DFT (r2SCAN) predicts that a two-dimensional crystal of LiO2Cl (P4_2/ncm) (2-layer stack) has an ionization potential of 4.97 eV.

HSEsol gives NaRbSe(100) surface (P4/nmm) (12.0 Å thick) an ionization potential of 4.28 eV.

DFT (LDA) gives a (100) film of CuAsSe2 (about 8 Å thick (on the ordered crystal's own axes)) an ionization potential of 5.10 eV.

HISS+SOC predicts that ZnHg2CdS4(100) surface (I-42m) (14.3 Å thick) has an ionization potential of 7.37 eV.